Simulation summary

PBE predicts that CsAgF3 perovskite has a magnetic moment of 0.00 Bohr magnetons per atom.
the learned potential PET-MAD, at its own relaxed structure and not DFT's predicts that hexagonal Li2Ta2C in P6_3/mmc, No. 194 has an atomic volume predicted by a machine-learning interatomic potential of 16.76 A^3/atom, a ML-potential formation energy E_form of -0.153 eV per atom and a MLIP-predicted energy above the convex hull of competing phases of 259 meV/atom.
r2SCAN predicts that Ca2PtO4 in Pbam has a crystallographic density Dx of 6.42 g cm⁻³, an energy above the convex hull of competing phases of -8 meV/atom and a crystal binding energy relative to isolated atoms of 5.24 eV per atom.
PBE predicts that orthorhombic La3Pt4In4 in Immm, No. 71 has a formation energy from the elements of -0.90 eV per atom.
r2SCAN predicts that tetragonal FeCo2Be in P4/mmm, No. 123 has a calculated Eg of 0.00 eV.
r2SCAN predicts that monoclinic LiBePO4 (lithium beryllium phosphate) in Pc, No. 7 has a volume per atom of 9.9 A^3/atom.
r2SCAN gives monoclinic BaPt2As2 in P2_1/m, No. 11 (nonmagnetic calculation) a crystallographic density Dx of 10.47 g cm⁻³, a crystal binding energy relative to isolated atoms of 4.68 eV per atom and an electronic density of states at the Fermi level N(EF) of 0.43 per eV per atom.
r2SCAN predicts that CsCuSe4 in P21 (remark: the crystal is unstable) has an exothermicity of the O2 uptake reaction of 2.84 eV per molecule.
r2SCAN predicts that Fe2MnSb in Fm-3m has a magnetic moment of 2.08 Bohr magnetons per atom.
PBE predicts that cubic MgAu2Al in Fm-3m, No. 225 has a bulk modulus B of 101 GPa.
r2SCAN gives BaPdF4 in Cmc21 a formation energy from the elements of -2.81 eV per atom.
r2SCAN+rVV10 gives orthorhombic Al2SnO4 in Ama2, No. 40 a volume per atom of 13.8 A^3/atom.